First-principles data

AlTi$_{4}$Sb, (110) slab, thickness: approx. 10 Å, indexing: ordered cell, substitution: Sc for outermost Ti by PBEsol => mean density of states in a window of roughly ±0.2 eV centred on E$_{F}$ 1.063 states/eV per atom, spin polarization near E$_{F}$ 11.07 %, maximum spin magnetic moment on a single atom 0.070 μ_B
In$_{3}$Hf$_{2}$Mg [P4/mmm] by PET-OMAD-S (machine-learned potential) => E$_{form}$ -0.17 eV atom⁻¹
BiSrO$_{2}$Cl (010) [P2$_{1}$/m], 6.3 Å thin film by TM => electron affinity χ 1.85 eV
AuRhMg$_{4}$ [P2/m] by PET-MAD-S 1.6 (machine-learned potential) => cell volume per atom 17.5 Å³/atom